Calculated properties

LDA predicts that Sn<sub>2</sub>HfF<sub>8</sub> (#12) has a calculated bandgap of 3.8 eV. PBEsol gives TiPtGe<sub>2</sub> (#26) (ε_[010] = -1.5%, uniaxial) a calculated bandgap of 0.0 eV.